First-principles data

tetragonal intermetallic AgAuSn (space group No. 139), +1.5% [110] uniaxial strain; PBEsol (remark: doubtful); total energy per atom referenced to zero strain: 1.674 meV/atom
calcite-type ZnCO3, under biaxial strain of +1% in the (0001) plane; MACE-MPA-0 (machine-learned potential); total energy per atom referenced to zero strain: 1.541 meV/atom; mean biaxial stress (tension positive): 2.477 GPa